DFT results

Pt2Bi [Fd-3m] by r2SCAN => ρ 17.23 g/cc, ΔE vs. competing phases 191 meV atom⁻¹, atomization energy per atom 4.54 eV/atom, total density of states (TDOS) at EF 1.00 per eV per atom